[r2SCAN meta-GGA] IrO2 in Pa-3, cubic: net moment = 0.21 μB/atom
[HSEsol] BaZn2O3 in Cmc21: net moment = 0.00 μB/atom
[r2SCAN meta-GGA] Zr4AsTe5 in R-3m, rhombohedral: net moment = 0.00 μB/atom
[r2SCAN meta-GGA] Na4WO5 in P-1, triclinic: net moment = 0.00 μB/atom
[r²SCAN+rVV10] In6Se7 in P21/m, monoclinic: net moment = 0.00 μB/atom
[r2SCAN meta-GGA] Sc4GeTe3 in C2/m, monoclinic: net moment = 0.00 μB/atom
[r2SCAN meta-GGA] ZrMnPt6 in Fm-3m, cubic: net moment = 0.00 μB/atom
[r²SCAN+rVV10] ordered Bi2Te1.5Se1.5 in R3m, rhombohedral: net moment = 0.00 μB/atom
[r²SCAN+U] In2MoO6 in P42/mnm, tetragonal: net moment = 0.00 μB/atom
[r2SCAN meta-GGA] V3Al2B2 in Cmmm, orthorhombic: net moment = 0.00 μB/atom
[r2SCAN meta-GGA] AcGe3 in P63/mmc, hexagonal: net moment = 0.00 μB/atom
[r2SCAN meta-GGA] Ba7Ir6O19 in C2/m, monoclinic: net moment = 0.00 μB/atom
[r2SCAN meta-GGA] TiSn9O20 in Cmmm, orthorhombic: net moment = 0.00 μB/atom
[r2SCAN meta-GGA] Na2UO4 in Pbam: net moment = 0.00 μB/atom
[r2SCAN meta-GGA] Ca3CrSe5 in P63/mcm, hexagonal: net moment = 0.00 μB/atom
[r2SCAN meta-GGA] Sc5NbN6 in C2/m, monoclinic: net moment = 0.00 μB/atom
[r2SCAN meta-GGA] ScZrSn in P63/mmc, hexagonal (remark: the magnetic order is undecided): net moment = 0.20 μB/atom
[HSE06 hybrid DFT] CuHg2InS4 in I-4, tetragonal: net moment = 0.00 μB/atom
[r2SCAN meta-GGA] CdIn7 in Fm-3m, cubic: net moment = 0.00 μB/atom
[r2SCAN meta-GGA] Sr2PbO4 in Pbam: net moment = 0.00 μB/atom
[HSE06+D3] HgGa4As4Se in R3m, rhombohedral: net moment = 0.00 μB/atom
[r2SCAN meta-GGA] Ba3Sn2 in P4/mbm, tetragonal (remark: the magnetic order is undecided): net moment = 0.09 μB/atom
[r²SCAN+rVV10] Ag3GeTe4 in Pm-3m, cubic: net moment = 0.00 μB/atom
[r2SCAN meta-GGA] titanite-type CaAlTaO5: net moment = 0.00 μB/atom